bilayer manganite Mn2LaCa2O7 | r2SCAN+U | La 5d orbital occupancy per atom: 1.1 | occupied La 5d band centre relative to E_F: -4.56 eV | La 4f orbital occupancy per atom: 0.2 | occupied La 4f band centre relative to E_F: -3.53 eV | Mn 3d orbital occupancy per atom: 4.9 | occupied Mn 3d band centre relative to E_F: -4.93 eV
Co6Sc12Te in Im-3 | DFT-r2SCAN | Te 5p orbital occupancy per atom: 4.7 | occupied Te 5p band centre relative to E_F: -4.79 eV
OsRuNa2O6 in P21/c | DFT-r2SCAN | Ru 4d orbital occupancy per atom: 5.7 | occupied Ru 4d band centre relative to the VBM: -4.68 eV | Os 5d orbital occupancy per atom: 5.2 | occupied Os 5d band centre relative to the VBM: -5.32 eV | O 2p orbital occupancy per atom: 4.9 | occupied O 2p band centre relative to the VBM: -4.31 eV
Na2LiSbCl6 in R3 | r2SCAN+rVV10 | Sb 5s orbital occupancy per atom: 2.0 | occupied Sb 5s band centre relative to the VBM: -6.93 eV | Sb 5p orbital occupancy per atom: 1.9 | Cl 3p orbital occupancy per atom: 5.6 | occupied Cl 3p band centre relative to the VBM: -2.19 eV
ThPN3 in Cmcm | DFT-r2SCAN | N 2p orbital occupancy per atom: 4.1 | occupied N 2p band centre relative to the VBM: -2.65 eV
Ac2CeK3O6 in C2/m | r2SCAN+U | Ac 6d orbital occupancy per atom: 1.1 | occupied Ac 6d band centre relative to the VBM: -4.11 eV | Ac 5f orbital occupancy per atom: 0.4 | occupied Ac 5f band centre relative to the VBM: -3.54 eV | O 2p orbital occupancy per atom: 4.9 | occupied O 2p band centre relative to the VBM: -3.68 eV
Y3ScS6 in Pnnm | DFT-r2SCAN | Y 4d orbital occupancy per atom: 1.8 | Sc 3d orbital occupancy per atom: 1.6 | S 3p orbital occupancy per atom: 4.8 | occupied S 3p band centre relative to the VBM: -2.48 eV
Tl5Al3Se8 in P-42m | r2SCAN+rVV10 | Tl 6s orbital occupancy per atom: 1.7 | occupied Tl 6s band centre relative to the VBM: -4.82 eV | Tl 6p orbital occupancy per atom: 1.1 | Al 3p orbital occupancy per atom: 1.6 | Se 4p orbital occupancy per atom: 4.6 | occupied Se 4p band centre relative to the VBM: -2.30 eV
KBe4(BO3)3 in P2/c | DFT-r2SCAN | K 3p orbital occupancy per atom: 6.0 | occupied K 3p band centre relative to the VBM: -11.06 eV | B 2p orbital occupancy per atom: 1.1 | occupied B 2p band centre relative to the VBM: -4.81 eV | O 2p orbital occupancy per atom: 5.0 | occupied O 2p band centre relative to the VBM: -3.29 eV
VHg3O2F6 in C2/m | r2SCAN+U+rVV10 | Hg 5d orbital occupancy per atom: 9.7 | occupied Hg 5d band centre relative to the VBM: -5.80 eV | V 3d orbital occupancy per atom: 2.7 | occupied V 3d band centre relative to the VBM: -4.10 eV | O 2p orbital occupancy per atom: 5.1 | occupied O 2p band centre relative to the VBM: -3.90 eV
Rb3AmP2O8 in P-3m1 | DFT-r2SCAN | P 3p orbital occupancy per atom: 1.1 | occupied P 3p band centre relative to the VBM: -6.30 eV | O 2p orbital occupancy per atom: 5.0 | occupied O 2p band centre relative to the VBM: -4.03 eV
Zn5PtHf6 in Immm | DFT-r2SCAN | Hf 5d orbital occupancy per atom: 3.5 | occupied Hf 5d band centre relative to E_F: -2.37 eV | Pt 5d orbital occupancy per atom: 8.8 | occupied Pt 5d band centre relative to E_F: -4.35 eV | Zn 3d orbital occupancy per atom: 9.9 | occupied Zn 3d band centre relative to E_F: -7.69 eV
CCl3F in Pbca | r2SCAN+rVV10 | C 2p orbital occupancy per atom: 1.6 | occupied C 2p band centre relative to the VBM: -6.18 eV | Cl 3p orbital occupancy per atom: 5.0 | occupied Cl 3p band centre relative to the VBM: -1.72 eV | F 2p orbital occupancy per atom: 5.3 | occupied F 2p band centre relative to the VBM: -5.09 eV
SnIn5Ba5 in P-6m2 | DFT-r2SCAN | Sn 5s orbital occupancy per atom: 1.7 | occupied Sn 5s band centre relative to E_F: -6.21 eV | Sn 5p orbital occupancy per atom: 4.1 | occupied Sn 5p band centre relative to E_F: -0.82 eV
B2 AlRu | DFT-r2SCAN | Ru 4d orbital occupancy per atom: 7.6 | occupied Ru 4d band centre relative to E_F: -2.11 eV | Al 3p orbital occupancy per atom: 2.0 | occupied Al 3p band centre relative to E_F: -3.67 eV
Zr2Mn3Sn in P63/mmc | DFT-r2SCAN | Zr 4d orbital occupancy per atom: 3.2 | occupied Zr 4d band centre relative to E_F: -1.64 eV | Mn 3d orbital occupancy per atom: 5.6 | occupied Mn 3d band centre relative to E_F: -2.63 eV | Sn 5s orbital occupancy per atom: 1.4 | occupied Sn 5s band centre relative to E_F: -8.42 eV
C11H12O5 in P-1 | r2SCAN+rVV10 | C 2p orbital occupancy per atom: 2.6 | occupied C 2p band centre relative to the VBM: -4.88 eV | H 1s orbital occupancy per atom: 0.7 | occupied H 1s band centre relative to the VBM: -4.93 eV | O 2p orbital occupancy per atom: 4.5 | occupied O 2p band centre relative to the VBM: -3.74 eV
ZnScGe in P63/mmc | DFT-r2SCAN | Ge 4p orbital occupancy per atom: 3.7 | occupied Ge 4p band centre relative to E_F: -3.12 eV
La2Br5 in P21/m | r2SCAN+rVV10 | La 5d orbital occupancy per atom: 1.8 | La 4f orbital occupancy per atom: 0.2 | occupied La 4f band centre relative to the VBM: -3.08 eV | Br 4p orbital occupancy per atom: 5.3 | occupied Br 4p band centre relative to the VBM: -4.40 eV
V12NiSn3 in Pmmm | DFT-r2SCAN | Sn 5p orbital occupancy per atom: 3.3 | occupied Sn 5p band centre relative to E_F: -3.53 eV
rock-salt SnSe | r2SCAN+rVV10 | Sn 5s orbital occupancy per atom: 1.9 | occupied Sn 5s band centre relative to E_F: -6.41 eV | Sn 5p orbital occupancy per atom: 1.8 | Se 4p orbital occupancy per atom: 4.5 | occupied Se 4p band centre relative to E_F: -3.68 eV
CsKBr2F2 in I4mm | r2SCAN+rVV10 | F 2p orbital occupancy per atom: 5.8 | occupied F 2p band centre relative to the VBM: -1.75 eV
Ga3Y3Si in Imm2 | DFT-r2SCAN | Si 3p orbital occupancy per atom: 2.9 | occupied Si 3p band centre relative to E_F: -3.29 eV
NiCu2Se4 in P-1 | DFT-r2SCAN | Cu 3d orbital occupancy per atom: 9.6 | occupied Cu 3d band centre relative to E_F: -3.01 eV | Ni 3d orbital occupancy per atom: 8.6 | occupied Ni 3d band centre relative to E_F: -2.56 eV | Se 4p orbital occupancy per atom: 4.5 | occupied Se 4p band centre relative to E_F: -3.72 eV